Computed values

Ca2SiO4 (C2/c), (001)-oriented surface, thickness t = 8.9 Å by GGA-PBEsol → EA 2.5 eV